formula  symmetry  system  functional  remark  result  experiment
Ba4FeTaO8  Cmmm  at 300 K  r2SCAN+U  -  median mean free path of heat-carrying phonons 41 nm; median speed of heat-carrying phonons 2.5 km/s; median lifetime of the phonons responsible for heat conduction 14 ps  -
SmEr₃S₆ (samarium erbium sulfide)  No. 11  -  r²SCAN  -  static dielectric constant κ 15.6  -
ordered Hg₀.₅Cd₀.₅Se  No. 156  -  HSE06 + SOC  -  intrinsic carrier density at 300 K 2.4e+14 cm^-3; intrinsic carrier density at 600 K 7.8e+16 cm^-3; intrinsic carrier density at 900 K 7.4e+17 cm^-3  -
Ho3ScO6  R-3  at 300 K  r²SCAN  -  lattice thermal conductivity κL in the a direction 13 W/m·K; b-axis lattice thermal conductivity 13 W/m·K; κph ∥ c 11 W/m·K  -
rock-salt YAs  Fm-3m  -  HSE06 + SOC  -  intrinsic carrier density at 300 K 2e+20 cm^-3; intrinsic carrier density at 600 K 2.1e+20 cm^-3; intrinsic carrier density at 900 K 2.4e+20 cm^-3  -
Zr2Cu2In  P42/mnm  -  r²SCAN  -  single-axis rms displacement u_rms (Zr, 298 K) 0.073 Å; single-axis rms displacement u_rms (Cu, 298 K) 0.080 Å; single-axis rms displacement u_rms (In, 298 K) 0.081 Å  -
KScHBP2O9  P-1  -  r²SCAN  -  P a-axis RMS displacement at 298 K 0.072 Å; square root of the b-axis mean-square displacement of P at 298 K 0.074 Å; square root of the c-axis mean-square displacement (MSD) of P at 298 K 0.079 Å; O a-axis RMS displacement at 298 K 0.099 Å; square root of the b-axis mean-square displacement of O at 298 K 0.101 Å; square root of the c-axis mean-square displacement (MSD) of O at 298 K 0.102 Å  -
CdCl2-type cadmium dibromide  -  -  r2SCAN+rVV10  -  maximum phonon frequency 185 cm-1; ωLO,max at Γ 183 cm-1; ⟨ωph⟩ 104 cm-1; TD derived from the average phonon frequency 199 K; maximum phonon gap width Δω_max 0 cm-1; ZPVE 19.3 meV atom⁻¹  -
NbSbO₄  No. 52  -  HSE06  -  clamped-ion dielectric permittivity ε(∞) 5.13; refractive index 2.27; refractive index anisotropy (Δn) 0.054; reflectivity below the band gap 0.150; electronic polarizability volume 11.5 Å³ per formula unit  NbSbO4 (stibiocolumbite, Pna21): refractive index 2.3977 (single crystal, at 589 nm, least principal value)
Y₄TiO₄Se₄  No. 12  holes in the valence band  r2SCAN + SOC  The undoped crystal's own electrons and holes change the coefficient by 10 μV/K or more up to 10¹⁸ per cm³ at 600 K and up to 10²⁰ at 900 K, and the second set's often at heavier doping and lower temperature too. Those values, of which some even have their sign reversed, hang on the gap, and on giving electrons and holes the same relaxation time. r2SCAN usually makes a gap too narrow. HSE06 gives these bands a gap of 1.18 eV  S at carrier concentration 1e+18 cm⁻³ and T = 600 K 354 μV K⁻¹; S at carrier concentration 1e+19 cm⁻³ and T = 600 K 505 μV K⁻¹; S at carrier concentration 1e+20 cm⁻³ and T = 600 K 318 μV K⁻¹; S at carrier concentration 1e+21 cm⁻³ and T = 600 K 146 μV K⁻¹  -
TlAlSe₂ (thallium aluminum selenide)  No. 140  -  r2SCAN+rVV10  -  convex hull distance ΔE_hull 0.0 meV atom⁻¹; cohesive energy 3.75 eV per atom; D_calc 6.25 g/cm3; formation energy with SOC -0.840 eV per atom  -
Pr₂Cu₂O₅ (praseodymium copper oxide)  No. 55  temperature: 300 K  r²SCAN  -  a-axis lattice thermal conductivity of a single 100 nm grain 1.9 W/m·K; b-axis lattice thermal conductivity of a single 100 nm grain 1.8 W/m·K; lattice contribution to the thermal conductivity along c within one grain of size 100 nm 3.3 W/m·K  -
ZnSc₂GeO₆  No. 146  temperature: 300 K  r²SCAN  -  median mean free path of heat-carrying phonons 51 nm; median speed of heat-carrying phonons 3.6 km/s; median lifetime of the phonons responsible for heat conduction 11 ps  -
Rb₂Be₂Si₂O₇  No. 34  -  r²SCAN  signs depend on the cell's orientation  r13^ion 0.88 pm/V; r33^ion -0.41 pm/V; r51^ion 0.36 pm/V; r23^ion -0.17 pm/V; r42^ion -0.14 pm/V  -
Cs2Th(NO3)6  P21/c  -  r²SCAN  -  average on-site force constant of Cs 26 N/m; average on-site force constant of Th 323 N/m; average on-site force constant of N 948 N/m; average on-site force constant of O 385 N/m  -
SrHfO3  P4/mbm  electrons  r2SCAN + SOC  -  S at carrier concentration 1e+18 cm⁻³ and T = 300 K -428 μV K⁻¹; S at carrier concentration 1e+19 cm⁻³ and T = 300 K -238 μV K⁻¹; S at carrier concentration 1e+20 cm⁻³ and T = 300 K -100 μV K⁻¹; S at carrier concentration 1e+21 cm⁻³ and T = 300 K -33 μV K⁻¹  -